Calculated properties

chalcopyrite CuGaS2 (I-42d) was studied in r²SCAN, where its slope of Eg(T) at 300 K from lattice expansion alone equals -0.14 meV/K, its band gap shift due to zero-point lattice expansion equals -36 meV and its lattice-expansion term of the band-gap renormalisation at 300 K equals -59 meV.
α-MgSO4 was studied in r²SCAN, where its slope of Eg(T) at 300 K from lattice expansion alone equals -0.22 meV/K, its band gap shift due to zero-point lattice expansion equals -67 meV and its lattice-expansion term of the band-gap renormalisation at 300 K equals -106 meV.
GaAl4Sb5 (Imm2, no. 44) was studied in r²SCAN, where its slope of Eg(T) at 300 K from lattice expansion alone equals 0.00 meV/K, its band gap shift due to zero-point lattice expansion equals -8 meV and its lattice-expansion term of the band-gap renormalisation at 300 K equals -3 meV.
Ga4Sb3As (I-42m, no. 121) was studied in r²SCAN, where its explicit (electron-phonon) part of the temperature derivative of the energy gap at 300 K equals -0.19 meV/K, its constant-volume zero-point band-gap renormalisation equals -21 meV and its vibrational correction to the static bandgap at 300 K without lattice expansion equals -66 meV.
CuPt-ordered GaAlAs2 was studied in r²SCAN, where its temperature coefficient of the band gap at 300 K equals -0.42 meV/K, its band gap ZPR equals -76 meV, its total bandgap shift (zero-point + thermal) at 300 K equals -159 meV, its change in band gap from 0 to 300 K equals -83 meV and its average electronic permittivity εel equals 9.80.
Within r²SCAN, antifluorite Mg2Ge is found to have an explicit (electron-phonon) part of the temperature derivative of the energy gap at 300 K of -0.17 meV/K, a constant-volume zero-point band-gap renormalisation of -38 meV and a vibrational correction to the static bandgap at 300 K without lattice expansion of -71 meV.
chalcopyrite BeSnP2 was studied in r²SCAN, where its temperature coefficient of the band gap at 300 K equals -0.26 meV/K, its band gap ZPR equals -66 meV, its total bandgap shift (zero-point + thermal) at 300 K equals -115 meV, its change in band gap from 0 to 300 K equals -49 meV and its average electronic permittivity εel equals 9.80.
LiNbO2 (R3m) was studied in r²SCAN, where its explicit (electron-phonon) part of the temperature derivative of the energy gap at 300 K equals -0.50 meV/K, its constant-volume zero-point band-gap renormalisation equals -282 meV and its vibrational correction to the static bandgap at 300 K without lattice expansion equals -366 meV.
PtGeSe (Pca21, no. 29) was studied in r²SCAN, where its explicit (electron-phonon) part of the temperature derivative of the energy gap at 300 K equals -0.25 meV/K, its constant-volume zero-point band-gap renormalisation equals -38 meV and its vibrational correction to the static bandgap at 300 K without lattice expansion equals -91 meV.
Within r²SCAN, B6As (R-3m, no. 166) is found to have an explicit (electron-phonon) part of the temperature derivative of the energy gap at 300 K of -0.22 meV/K, a constant-volume zero-point band-gap renormalisation of -153 meV and a vibrational correction to the static bandgap at 300 K without lattice expansion of -182 meV.
Within r²SCAN, SrCaSb (I4/mmm, no. 139) is found to have a temperature coefficient of the band gap at 300 K of -0.10 meV/K, a band gap ZPR of -37 meV, a total bandgap shift (zero-point + thermal) at 300 K of -54 meV, a change in band gap from 0 to 300 K of -17 meV and an average electronic permittivity εel of 11.90.
corundum-type Mg4Nb2O9 was studied in r²SCAN, where its temperature coefficient of the band gap at 300 K equals -0.74 meV/K, its band gap ZPR equals -672 meV, its total bandgap shift (zero-point + thermal) at 300 K equals -770 meV, its change in band gap from 0 to 300 K equals -98 meV and its average electronic permittivity εel equals 3.80.